{"formula": "zinc silicate (Zn2SiO4)", "sg": "I-42m", "xc": "HSE06", "computed minimum direct energy gap [eV]": 5.117, "direction-averaged hole mass mh (harmonic mean) [m₀]": 1.775, "expt.": "Zn2SiO4 (willemite, R-3): band gap = 5.4 eV"}